DFT results

Task: estimate the DFT-r2SCAN result for Na$_2$HgSnS$_4$ [I$\bar{4}$2m, tetragonal].
Answer: maximum thickness-extensional electromechanical coupling k_t² 1.4 %, maximum longitudinal piezoelectric strain coefficient 18.3 pC/N, maximum longitudinal piezoelectric stress coefficient 0.25 C/m², g$_{33}$,max 204.0 mV m/N, hydrostatic piezoelectric charge coefficient 0.0 pC/N and maximum shear-mode piezoelectric charge coefficient 44.0 pC/N

Q: What does DFT-r2SCAN give for Na$_5$AsS$_4$F$_2$ [Amm2, orthorhombic]?
A: The maximum thickness-extensional electromechanical coupling k_t² is 4.6 %, the maximum longitudinal piezoelectric strain coefficient is 14.1 pC/N, the maximum longitudinal piezoelectric stress coefficient is 0.36 C/m², the maximum e$_{31}$,f is 0.55 C/m², the g$_{33}$,max is 189.3 mV m/N and the maximum energy harvesting figure of merit e$_{31}$,f²/ε is 4.5 GPa.

Task: estimate the DFT-r2SCAN result for KNO$_3$ [R3m, rhombohedral].
Answer: maximum thickness-extensional electromechanical coupling k_t² 14.1 %, maximum longitudinal piezoelectric strain coefficient 25.9 pC/N, maximum longitudinal piezoelectric stress coefficient 0.29 C/m², maximum e$_{31}$,f 0.23 C/m², g$_{33}$,max 636.5 mV m/N and maximum energy harvesting figure of merit e$_{31}$,f²/ε 1.4 GPa

Q: What does DFT-r2SCAN give for Zr$_3$SiO$_8$ [I$\bar{4}$2m, tetragonal]?
A: The maximum thickness-extensional electromechanical coupling k_t² is 11.6 %, the maximum longitudinal piezoelectric stress coefficient is 2.62 C/m², the maximum e$_{31}$,f is 9.93 C/m², the maximum energy harvesting figure of merit e$_{31}$,f²/ε is 161.4 GPa, the hydrostatic piezoelectric charge coefficient is 0.0 pC/N and the maximum thickness-shear mode (TSM) coupling k² is 85.3 %.

Q: What does DFT-r2SCAN give for Li$_2$CdSnS$_4$ [I$\bar{4}$2m, tetragonal]?
A: The maximum thickness-extensional electromechanical coupling k_t² is 1.3 %, the maximum longitudinal piezoelectric strain coefficient is 5.2 pC/N, the maximum longitudinal piezoelectric stress coefficient is 0.26 C/m², the g$_{33}$,max is 74.0 mV m/N, the hydrostatic piezoelectric charge coefficient is 0.0 pC/N and the maximum shear-mode piezoelectric charge coefficient is 10.3 pC/N.

Q: What does DFT-r2SCAN give for Zn$_2$GeO$_4$ [I$\bar{4}$2m, tetragonal]?
A: The maximum thickness-extensional electromechanical coupling k_t² is 2.6 %, the maximum longitudinal piezoelectric strain coefficient is 5.5 pC/N, the maximum longitudinal piezoelectric stress coefficient is 0.52 C/m², the g$_{33}$,max is 83.3 mV m/N, the hydrostatic piezoelectric charge coefficient is 0.0 pC/N and the maximum shear-mode piezoelectric charge coefficient is 13.2 pC/N.

Task: estimate the DFT-r2SCAN result for BaW$_2$TeO$_9$ [P2$_1$, monoclinic].
Answer: maximum thickness-extensional electromechanical coupling k_t² 3.3 %, maximum longitudinal piezoelectric strain coefficient 9.9 pC/N, maximum longitudinal piezoelectric stress coefficient 0.87 C/m², maximum e$_{31}$,f 0.59 C/m², g$_{33}$,max 48.1 mV m/N and maximum energy harvesting figure of merit e$_{31}$,f²/ε 1.6 GPa

Q: What does DFT-r2SCAN give for MoO3 [P31m]?
A: The maximum thickness-extensional electromechanical coupling k_t² is 53.2 %, the maximum longitudinal piezoelectric strain coefficient is 45.4 pC/N, the maximum longitudinal piezoelectric stress coefficient is 2.87 C/m², the maximum e$_{31}$,f is 4.29 C/m², the g$_{33}$,max is 212.7 mV m/N and the maximum energy harvesting figure of merit e$_{31}$,f²/ε is 83.7 GPa.